Calculated properties

Within r2SCAN+rVV10, TiHSeCl (R3m) is found to have a mean electron effective mass of 1.60 m_e.
Within r2SCAN+rVV10, CdCl2-type CdBr2 (R-3m) is found to have a mean electron effective mass of 0.29 m_e.
SrGeSe2 (C2/c) was studied in r2SCAN+rVV10, where its mean electron effective mass equals 0.38 m_e.
Within r2SCAN+U+rVV10, Cs4MnSbCl12 (P4/mmm) is found to have a mean electron effective mass of 1.60 m_e.